Calculated properties

monoclinic CuAgGe2P2S2 [Pm] / SCAN+rVV10 (remark: doubtful: it includes the strain energy of another functional's geometry) / energy of mixing from CuGePS and AgGePS in the R3m structure: 18.50 meV/atom